First-principles data

PBEsol, quasi-harmonic to first order predicts that La2ThBe3Si3 (P63/mmc) has a DFT-PBEsol average linear TEC in the range 300–1000 K of 8.6 10⁻⁶/K, a PBEsol coefficient of linear thermal expansion (CLTE) at 300 K, averaged over the three axes of 7.7 10⁻⁶/K, a mode-averaged Grüneisen parameter at 300 K calculated with the PBEsol functional of 1.15 and a PBEsol temperature derivative of pressure at constant volume at 300 K of 2.13 MPa/K.

PBEsol, quasi-harmonic to first order predicts that TbAl4 (Imma) has a DFT-PBEsol average linear TEC in the range 300–1000 K of 14.8 10⁻⁶/K, a PBEsol coefficient of linear thermal expansion (CLTE) at 300 K, averaged over the three axes of 13.8 10⁻⁶/K, a mode-averaged Grüneisen parameter at 300 K calculated with the PBEsol functional of 1.60 and a PBEsol temperature derivative of pressure at constant volume at 300 K of 3.25 MPa/K.

PBEsol, quasi-harmonic to first order gives orthorhombic Y3Ir (No. 62) a DFT-PBEsol average linear TEC in the range 300–1000 K of 11.2 10⁻⁶/K, a PBEsol coefficient of linear thermal expansion (CLTE) at 300 K, averaged over the three axes of 10.8 10⁻⁶/K, a mode-averaged Grüneisen parameter at 300 K calculated with the PBEsol functional of 1.30 and a PBEsol temperature derivative of pressure at constant volume at 300 K of 2.08 MPa/K.

PBEsol, quasi-harmonic to first order predicts that orthorhombic ErSi (erbium monosilicide) (No. 63) has a DFT-PBEsol average linear TEC in the range 300–1000 K of 9.7 10⁻⁶/K, a PBEsol coefficient of linear thermal expansion (CLTE) at 300 K, averaged over the three axes of 9.1 10⁻⁶/K and a mode-averaged Grüneisen parameter at 300 K calculated with the PBEsol functional of 1.43.